Simulation summary

Q: What does DFT (r2SCAN) give for Br trapped at a vacancy of N in MoN in Pnma (Br next to 6 Mo and 8 N)?
A: The minimum Br-Mo distance is 2.38 Å, the minimum Br-N distance is 2.85 Å and the off-center displacement of Br from the vacancy at the nearest ideal N site is 0.10 Å.